{"formula": "MgGa4Al", "sg": "P-6m2, hexagonal", "xc": "DFT-r2SCAN", "electric field gradient Vzz at Mg [×10²¹ V/m²]": 0.51, "EFG asymmetry parameter η at the Mg site": 0.00, "magnitude of e²qQ/h at the Mg site [MHz]": 2.46, "highest pure quadrupole resonance frequency of magnesium [MHz]": 0.737, "electric field gradient Vzz at Al [×10²¹ V/m²]": 0.74, "EFG asymmetry parameter η at the Al site": 0.00}
{"formula": "Ti5VMn4", "sg": "P4/mmm, tetragonal", "xc": "DFT-r2SCAN", "electric field gradient Vzz at V [×10²¹ V/m²]": 2.30, "EFG asymmetry parameter η at the V site": 0.00, "magnitude of e²qQ/h at the V site [MHz]": 2.90, "highest pure quadrupole resonance frequency of vanadium [MHz]": 0.621}